| formula | space group | method | result |
|---|---|---|---|
| Zr<sub>2</sub>Fe<sub>3</sub>Ni | P6<sub>3</sub>/mmc, #194 | r2SCAN meta-GGA | EFG tensor eigenvalue V<sub>zz</sub> for Ni -0.71 ×10²¹ V/m²; asymmetry parameter of the electric field gradient at Ni 0.00; magnitude of C<sub>Q</sub>(Ni) 2.79 MHz; frequency of the uppermost Ni NQR line 1.40 MHz |
| Mg<sub>4</sub>P<sub>6</sub>ON<sub>12</sub> | I-43m, #217 | r2SCAN meta-GGA | EFG tensor eigenvalue V<sub>zz</sub> for O 0.00 ×10²¹ V/m²; EFG tensor eigenvalue V<sub>zz</sub> for N 5.37 ×10²¹ V/m²; asymmetry parameter of the electric field gradient at N 0.75; magnitude of C<sub>Q</sub>(N) 2.66 MHz; frequency of the uppermost N NQR line 2.49 MHz |
| Ag<sub>2</sub>GeF<sub>6</sub> (silver hexafluorogermanate) | P2<sub>1</sub>/c, #14 | r2SCAN meta-GGA | EFG tensor eigenvalue V<sub>zz</sub> for Ag 3.02 ×10²¹ V/m²; asymmetry parameter of the electric field gradient at Ag 0.92; EFG tensor eigenvalue V<sub>zz</sub> for Ge 1.41 ×10²¹ V/m²; asymmetry parameter of the electric field gradient at Ge 0.22; magnitude of C<sub>Q</sub>(Ge) 6.67 MHz; frequency of the uppermost Ge NQR line 1.11 MHz |
| Y<sub>4</sub>CuTe<sub>2</sub>Se | P2/m, #10 | r2SCAN+rVV10 | EFG tensor eigenvalue V<sub>zz</sub> for Cu -4.41 ×10²¹ V/m²; asymmetry parameter of the electric field gradient at Cu 0.80; magnitude of C<sub>Q</sub>(Cu) 23.5 MHz; frequency of the uppermost Cu NQR line 12.9 MHz; EFG tensor eigenvalue V<sub>zz</sub> for Se -1.78 ×10²¹ V/m²; asymmetry parameter of the electric field gradient at Se 0.44 |
| La<sub>2</sub>Pd<sub>3</sub>AgSn<sub>4</sub> | P-4m2, #115 | r2SCAN meta-GGA | EFG tensor eigenvalue V<sub>zz</sub> for La 4.59 ×10²¹ V/m²; asymmetry parameter of the electric field gradient at La 0.28; magnitude of C<sub>Q</sub>(La) 22.9 MHz; frequency of the uppermost La NQR line 4.86 MHz; EFG tensor eigenvalue V<sub>zz</sub> for Ag -1.59 ×10²¹ V/m²; asymmetry parameter of the electric field gradient at Ag 0.00 |
| Zr<sub>5</sub>Ga | P-62m, #189 | r2SCAN meta-GGA | EFG tensor eigenvalue V<sub>zz</sub> for Ga -1.53 ×10²¹ V/m²; asymmetry parameter of the electric field gradient at Ga 0.00; magnitude of C<sub>Q</sub>(Ga) 6.33 MHz; frequency of the uppermost Ga NQR line 3.16 MHz |
| La<sub>2</sub>MnZnC | P4/mmm, #123 | r2SCAN meta-GGA | EFG tensor eigenvalue V<sub>zz</sub> for La -31.3 ×10²¹ V/m²; asymmetry parameter of the electric field gradient at La 0.02; magnitude of C<sub>Q</sub>(La) 156 MHz; frequency of the uppermost La NQR line 33.5 MHz; EFG tensor eigenvalue V<sub>zz</sub> for Mn -19.5 ×10²¹ V/m²; asymmetry parameter of the electric field gradient at Mn 0.00 |
| HfZrMoRh | P4mm | r2SCAN meta-GGA | EFG tensor eigenvalue V<sub>zz</sub> for Rh -7.12 ×10²¹ V/m²; asymmetry parameter of the electric field gradient at Rh 0.00 |
| La5SnSi2 | I4/mcm | r2SCAN meta-GGA | EFG tensor eigenvalue V<sub>zz</sub> for Sn 2.60 ×10²¹ V/m²; asymmetry parameter of the electric field gradient at Sn 0.00; EFG tensor eigenvalue V<sub>zz</sub> for Si 3.28 ×10²¹ V/m²; asymmetry parameter of the electric field gradient at Si 0.23 |
| Sc4AlSnN2 | P-6m2 | r2SCAN meta-GGA | EFG tensor eigenvalue V<sub>zz</sub> for Al -5.54 ×10²¹ V/m²; asymmetry parameter of the electric field gradient at Al 0.00; magnitude of C<sub>Q</sub>(Al) 19.6 MHz; frequency of the uppermost Al NQR line 5.89 MHz; EFG tensor eigenvalue V<sub>zz</sub> for Sn -32.9 ×10²¹ V/m²; asymmetry parameter of the electric field gradient at Sn 0.00 |
| K3MgTi7O16 | P1 | r2SCAN+U | EFG tensor eigenvalue V<sub>zz</sub> for Mg 0.65 ×10²¹ V/m²; asymmetry parameter of the electric field gradient at Mg 0.38; magnitude of C<sub>Q</sub>(Mg) 3.15 MHz; frequency of the uppermost Mg NQR line 0.919 MHz |
| MgMn3Se4 | Pmn21 | r2SCAN+rVV10 | EFG tensor eigenvalue V<sub>zz</sub> for Mg 0.072 ×10²¹ V/m²; asymmetry parameter of the electric field gradient at Mg 0.38; magnitude of C<sub>Q</sub>(Mg) 0.348 MHz; frequency of the uppermost Mg NQR line 0.102 MHz |
| La<sub>6</sub>GeS<sub>4</sub> | Cmcm, #63 | r2SCAN+rVV10 | EFG tensor eigenvalue V<sub>zz</sub> for Ge -7.68 ×10²¹ V/m²; asymmetry parameter of the electric field gradient at Ge 0.40; magnitude of C<sub>Q</sub>(Ge) 36.4 MHz; frequency of the uppermost Ge NQR line 5.99 MHz |
| Y<sub>6</sub>PdSe<sub>2</sub>S<sub>3</sub> | C2/m, #12 | r2SCAN meta-GGA | EFG tensor eigenvalue V<sub>zz</sub> for Se 2.26 ×10²¹ V/m²; asymmetry parameter of the electric field gradient at Se 0.26 |
| YNiAl<sub>4</sub>Ge<sub>2</sub> | R-3m, #166 | r2SCAN meta-GGA | EFG tensor eigenvalue V<sub>zz</sub> for Y 1.02 ×10²¹ V/m²; asymmetry parameter of the electric field gradient at Y 0.00; EFG tensor eigenvalue V<sub>zz</sub> for Ni -0.77 ×10²¹ V/m²; asymmetry parameter of the electric field gradient at Ni 0.00; magnitude of C<sub>Q</sub>(Ni) 3.00 MHz; frequency of the uppermost Ni NQR line 1.50 MHz |
| Sr<sub>4</sub>RhPd | C2/c, #15 | r2SCAN meta-GGA | EFG tensor eigenvalue V<sub>zz</sub> for Rh -6.05 ×10²¹ V/m²; asymmetry parameter of the electric field gradient at Rh 0.74; EFG tensor eigenvalue V<sub>zz</sub> for Pd 4.26 ×10²¹ V/m²; asymmetry parameter of the electric field gradient at Pd 0.24; magnitude of C<sub>Q</sub>(Pd) 67.9 MHz; frequency of the uppermost Pd NQR line 20.2 MHz |
| HfTiO<sub>4</sub> (hafnium titanate) | P2<sub>1</sub>2<sub>1</sub>2, #18 | r2SCAN meta-GGA | EFG tensor eigenvalue V<sub>zz</sub> for Hf 10.3 ×10²¹ V/m²; asymmetry parameter of the electric field gradient at Hf 0.93; magnitude of C<sub>Q</sub>(Hf) 840 MHz; frequency of the uppermost Hf NQR line 163 MHz; EFG tensor eigenvalue V<sub>zz</sub> for Ti -4.21 ×10²¹ V/m²; asymmetry parameter of the electric field gradient at Ti 0.05 |
| K<sub>3</sub>Mn<sub>2</sub>Br<sub>3</sub>Cl<sub>4</sub> | Immm, #71 | r2SCAN+U+rVV10 | EFG tensor eigenvalue V<sub>zz</sub> for Mn 1.51 ×10²¹ V/m²; asymmetry parameter of the electric field gradient at Mn 0.32; magnitude of C<sub>Q</sub>(Mn) 12.0 MHz; frequency of the uppermost Mn NQR line 3.54 MHz |
| Ca<sub>2</sub>LuBiO<sub>6</sub> | P2<sub>1</sub>/c, #14 | r2SCAN meta-GGA | EFG tensor eigenvalue V<sub>zz</sub> for Ca -2.91 ×10²¹ V/m²; asymmetry parameter of the electric field gradient at Ca 0.53; magnitude of C<sub>Q</sub>(Ca) 2.87 MHz; frequency of the uppermost Ca NQR line 0.598 MHz; EFG tensor eigenvalue V<sub>zz</sub> for Lu 6.59 ×10²¹ V/m²; asymmetry parameter of the electric field gradient at Lu 0.56 |
| AgZr<sub>2</sub>S<sub>4</sub> | Fd-3m, #227 | r2SCAN meta-GGA | EFG tensor eigenvalue V<sub>zz</sub> for Ag 0.00 ×10²¹ V/m²; EFG tensor eigenvalue V<sub>zz</sub> for Zr 1.07 ×10²¹ V/m²; asymmetry parameter of the electric field gradient at Zr 0.00; magnitude of C<sub>Q</sub>(Zr) 4.57 MHz; frequency of the uppermost Zr NQR line 1.37 MHz; EFG tensor eigenvalue V<sub>zz</sub> for S 2.34 ×10²¹ V/m² |
| Ba2Au2Sb | C2/m | r2SCAN+rVV10 | EFG tensor eigenvalue V<sub>zz</sub> for Sb -19.3 ×10²¹ V/m²; asymmetry parameter of the electric field gradient at Sb 0.29; magnitude of C<sub>Q</sub>(Sb) 254 MHz; frequency of the uppermost Sb NQR line 75.0 MHz |
| SrUHfS<sub>6</sub> | P-31c, #163 | r2SCAN+rVV10 | EFG tensor eigenvalue V<sub>zz</sub> for Sr -0.086 ×10²¹ V/m²; asymmetry parameter of the electric field gradient at Sr 0.00; magnitude of C<sub>Q</sub>(Sr) 0.634 MHz; frequency of the uppermost Sr NQR line 0.106 MHz; EFG tensor eigenvalue V<sub>zz</sub> for U -4.84 ×10²¹ V/m²; asymmetry parameter of the electric field gradient at U 0.00 |
| FrCoFeF<sub>6</sub> | Imma, #74 | r2SCAN+U | EFG tensor eigenvalue V<sub>zz</sub> for Fr 0.91 ×10²¹ V/m²; asymmetry parameter of the electric field gradient at Fr 0.22; EFG tensor eigenvalue V<sub>zz</sub> for Co -9.99 ×10²¹ V/m²; asymmetry parameter of the electric field gradient at Co 0.04; magnitude of C<sub>Q</sub>(Co) 101 MHz; frequency of the uppermost Co NQR line 21.7 MHz |
| Sc<sub>4</sub>Mg<sub>3</sub>Hf | P4/mmm, #123 | r2SCAN meta-GGA | EFG tensor eigenvalue V<sub>zz</sub> for Hf 9.57 ×10²¹ V/m²; asymmetry parameter of the electric field gradient at Hf 0.00; magnitude of C<sub>Q</sub>(Hf) 780 MHz; frequency of the uppermost Hf NQR line 167 MHz |
| La3PTe2 | P-3m1 | r2SCAN+rVV10 | EFG tensor eigenvalue V<sub>zz</sub> for P 0.34 ×10²¹ V/m²; asymmetry parameter of the electric field gradient at P 0.00; EFG tensor eigenvalue V<sub>zz</sub> for Te 1.33 ×10²¹ V/m²; asymmetry parameter of the electric field gradient at Te 0.00 |
| BaAu<sub>2</sub>SiTe<sub>4</sub> | I-42m, #121 | r2SCAN+rVV10 | EFG tensor eigenvalue V<sub>zz</sub> for Te -45.8 ×10²¹ V/m²; asymmetry parameter of the electric field gradient at Te 0.63 |
| CsAc2(IO6)(O2) | P2/m | r2SCAN meta-GGA | EFG tensor eigenvalue V<sub>zz</sub> for Cs 7.84 ×10²¹ V/m²; asymmetry parameter of the electric field gradient at Cs 0.20; magnitude of C<sub>Q</sub>(Cs) 0.650 MHz; frequency of the uppermost Cs NQR line 0.139 MHz; EFG tensor eigenvalue V<sub>zz</sub> for Ac -21.0 ×10²¹ V/m²; asymmetry parameter of the electric field gradient at Ac 0.64 |
| La<sub>3</sub>ScGe<sub>2</sub> | Immm, #71 | r2SCAN meta-GGA | EFG tensor eigenvalue V<sub>zz</sub> for Sc 3.09 ×10²¹ V/m²; asymmetry parameter of the electric field gradient at Sc 0.86; magnitude of C<sub>Q</sub>(Sc) 16.5 MHz; frequency of the uppermost Sc NQR line 3.24 MHz; EFG tensor eigenvalue V<sub>zz</sub> for Ge 4.12 ×10²¹ V/m²; asymmetry parameter of the electric field gradient at Ge 0.18 |
| Ca<sub>2</sub>Pt<sub>3</sub>GaSi<sub>4</sub> | P-4m2, #115 | r2SCAN meta-GGA | EFG tensor eigenvalue V<sub>zz</sub> for Ca 1.50 ×10²¹ V/m²; asymmetry parameter of the electric field gradient at Ca 0.40; magnitude of C<sub>Q</sub>(Ca) 1.48 MHz; frequency of the uppermost Ca NQR line 0.311 MHz; EFG tensor eigenvalue V<sub>zz</sub> for Ga -6.17 ×10²¹ V/m²; asymmetry parameter of the electric field gradient at Ga 0.00 |
| Ca<sub>5</sub>Pd<sub>2</sub>Pt | I4/mcm, #140 | r2SCAN meta-GGA | EFG tensor eigenvalue V<sub>zz</sub> for Pd -7.84 ×10²¹ V/m²; asymmetry parameter of the electric field gradient at Pd 0.25; magnitude of C<sub>Q</sub>(Pd) 125 MHz; frequency of the uppermost Pd NQR line 37.1 MHz |
| CaCu<sub>6</sub>Sb<sub>2</sub> | P4/mmm, #123 | r2SCAN meta-GGA | EFG tensor eigenvalue V<sub>zz</sub> for Ca 0.59 ×10²¹ V/m²; asymmetry parameter of the electric field gradient at Ca 0.00; magnitude of C<sub>Q</sub>(Ca) 0.584 MHz; frequency of the uppermost Ca NQR line 0.125 MHz; EFG tensor eigenvalue V<sub>zz</sub> for Sb 18.8 ×10²¹ V/m²; asymmetry parameter of the electric field gradient at Sb 0.00 |
| HfNbN | P4/nmm | r2SCAN meta-GGA | EFG tensor eigenvalue V<sub>zz</sub> for Hf -20.0 ×10²¹ V/m²; asymmetry parameter of the electric field gradient at Hf 0.00; magnitude of C<sub>Q</sub>(Hf) 1629 MHz; frequency of the uppermost Hf NQR line 349 MHz; EFG tensor eigenvalue V<sub>zz</sub> for Nb 0.54 ×10²¹ V/m²; asymmetry parameter of the electric field gradient at Nb 0.00 |